- tetragonal W-Ni-Al compound W2NiAl5 in P4/mmm, neutral tungsten-site vacancy (VW) (next to 12 Al), supercell of 32 atoms: PBEsol largest local spin magnetic moment μ_spin 0.000 Bohr magnetons
- monoclinic VSn4S10 (vanadium tin sulfide) in C2/m, 2D sheet, 1L: LDA largest local spin magnetic moment μ_spin 0.938 Bohr magnetons
- MnSb2F12 in P-1: LAK largest local spin magnetic moment μ_spin 4.623 Bohr magnetons
- NiClI in R3m, sheet, 3 layers: PBE+D3(BJ) largest local spin magnetic moment μ_spin 1.314 Bohr magnetons
- cubic Co-Cu-Al compound CoCuAl in F-43m, cadmium substituting for aluminum (CdAl), 1/8 substitution: PBE largest local spin magnetic moment μ_spin 0.862 Bohr magnetons
- LiSr2CoN2 in P42/mnm: LDA largest local spin magnetic moment μ_spin 1.467 Bohr magnetons
- 2H-MoS2 in P63/mmc, neutral molybdenum self-interstitial (Mo_i), supercell of 24 atoms: LDA largest local spin magnetic moment μ_spin 0.000 Bohr magnetons
- monoclinic Si in C2/m, neutral monovacancy (VSi) (site 2 of 4), supercell of 48 atoms: HSE06 largest local spin magnetic moment μ_spin 0.235 Bohr magnetons
- trigonal Sc9Al9SN17 in P31m: LDA largest local spin magnetic moment μ_spin 0.095 Bohr magnetons
- rhombohedral GdInN2 (gadolinium indium nitride) in R-3m, (11-20)-oriented surface, 7.0 Å thick film: PBE largest local spin magnetic moment μ_spin 6.764 Bohr magnetons
- orthorhombic PbBiFeZrO6 in Imm2: PBEsol largest local spin magnetic moment μ_spin 3.898 Bohr magnetons
- monoclinic HfTiNbVO8 in Pm: PBEsol largest local spin magnetic moment μ_spin 1.561 Bohr magnetons, energy of mixing ΔE_mix (reference states: HfTi2VO8 and HfNb2VO8, both in space group P2/m) -13.06 meV atom⁻¹